Y<sub>12</sub>Pd<sub>6</sub>Al (space group Im-3) was studied in DFT-r2SCAN, where its bulk modulus B<sub>0</sub> equals 63 GPa.